First-principles data

Task: estimate the DFT (r2SCAN) result for P on Se's site in 2H-WSe2 in P63/mmc (2H polytype, at the measured lattice, charge -1, C3v symmetry).
Answer: average distance between the defect P atom and 3 neighboring W atoms 2.434 Å and total spin magnetic moment 0 μB